First-principles data

Formula & Space group & Case & Method & Remark & Result \\
\hline
AlN & P6$_3$mc & Mg replacing Al at the I$_1$ fault, (0001) plane,, charge -1 & HSE06 on r²SCAN geometries (VASP) & not checked against measurements; uncertain by about 0.01 eV from the potential step across the fault & dopant segregation energy at the site closest to the fault plane, taken from the side of the polar fault with the lower dopant energy, negative values meaning segregation is favored 0.197 eV; dopant segregation energy at the most favorable site near the fault, taken from the side of the polar fault with the lower dopant energy, negative values meaning segregation is favored -0.004 eV \\
methylated amorphous SiO$_2$ as a model for SiOCH, with 2.8 Si–CH$_3$ nm⁻² and 1.4 OH nm⁻² & - & reaction OH* + ethanedithiol → C2H5S2* + H2O (ethanedithiol = 1,2-ethanedithiol), 1.45 nm² cell & rev-vdW-DF2//r²SCAN+rVV10 & not checked against measurements; one patch of a glass that a learned potential made; the slab may have a lower form & reaction energy to the adsorbed products, relative to the separated reactants 0.02 eV; ΔE, separated reactants → separated products 0.23 eV; ΔE$_{des}$ (gaseous product) 0.21 eV \\
antipolar Pbca phase of HfO$_2$ with 18.8% Ge substitution on the cation sublattice & - & stress-free, one quasi-random Hf26Ge6O64 cell & DFT-PBEsol & not checked against measurements; the monoclinic phase is strongly distorted & energy difference from the monoclinic phase, E − E$_{monoclinic}$ 111.8 meV per formula unit \\
dissociation of Al(CH$_3$CH(CH$_2$)CH$_3$)F* into AlF* and CH$_3$CH(CH$_2$)CH$_3$* on Al/Ir-terminated IrAl(110) & - & - & optB88-vdW//rev-vdW-DF2 & this method puts whole depositions too far uphill & surface reaction energy ΔE, each adsorbate in its own cell 0.06 eV \\
sulfur–technetium neutral-atom pair in isolation & - & lowest electronic state found, relative to the separate atoms & scalar-relativistic r²SCAN & not checked against measurements & energy relative to the separated atoms at R = 0.25 Å 7501.0 eV; energy relative to the separated atoms at R = 0.3 Å 4935.5 eV; energy relative to the separated atoms at R = 0.35 Å 3438.7 eV; energy relative to the separated atoms at R = 0.4 Å 2431.9 eV; energy relative to the separated atoms at R = 0.45 Å 1731.5 eV; energy relative to the separated atoms at R = 0.5 Å 1265.8 eV \\
gaseous GeH2(tBu) & - & name: (tert-butyl)dihydridogermanium & ωB97X-D3(BJ) & - & Hirshfeld charge on Ge 0.19 e; Hirshfeld charge on each terminal H atom bonded to the central Ge -0.07 e; Hirshfeld charge q(tBu) -0.05 e; spin population (Hirshfeld) of the germanium atom 0.78; Hirshfeld spin density on each terminal H of the central Ge atom 0.05; Hirshfeld spin population on the tert-butyl ligand 0.12 \\
c-C5H5(a) → c-[CCHCHCHCH](a) + H(a) on NiSi$_2$(111) (Si-terminated) & - & - & RPBE//rev-vdW-DF2 & not checked against measurements & surface reaction energy ΔE, each adsorbate in its own cell 0.25 eV \\
rutile (TiO$_2$) & - & point defect $\mathrm{Al_{Ti}}$, charge 0, spin 1/2, about C1 symmetry, nucleus: Ti with 6 O at 1.84 to 2.17 Å, 2.17 Å from the atom with the most spin & hybrid DFT (HSE06) & - & integrated p spin density inside the atomic PAW sphere -0.003 electrons; d-orbital spin population in the atom's PAW sphere -0.017 electrons \\
Ni adatom on a free-standing 1T-PtS$_2$ monolayer with a nearest-neighbour S divacancy across the layer, one vacancy in the top and one in the bottom face & - & where it lands & r²SCAN+rVV10 & this method missed its lab check & distance from the sheet's mid-plane 1.34 Å \\
F on O's site in amorphous In-Ga-Zn oxide (In:Ga:Zn = 2:1:2) & - & at an O site originally bonded to Ga at 1.94 Å, Zn at 1.98 Å, Zn at 1.99 Å, In at 2.22 Å & hybrid DFT (HSE06) & a learned potential made the glass; not checked against measurements; one site in one model; in a larger cell the conduction band may take its electrons & transition level ε(−/+) measured down from the CBM -1.11 eV \\
RhHCl + H⁺ + 2e⁻ channel in the electron ionization of gas-phase RhH$_2$Cl & - & - & CCSD(T)//ωB97X-D3(BJ) & not checked against measurements; a species has a lower, rearranged form & reaction threshold energy from thermochemistry at 0 K 16.41 eV \\
Nb(110) with a terrace Cl density of 3.3 per nm² & - & etch step *NbOCl + *Cl → NbOCl2(g) (the Nb is an adatom, and takes Cl from the terrace), 1.23 nm² cell & transition-state theory on rev-vdW-DF2//r²SCAN+rVV10 & not checked against measurements; the products lie above the transition state & log10 of the rate coefficient for barrier crossing in s⁻¹ at 25 °C 4.8; log10 of the rate coefficient for barrier crossing in s⁻¹ at 250 °C 8.3; log10 of the rate coefficient for barrier crossing in s⁻¹ at 600 °C 10.2 \\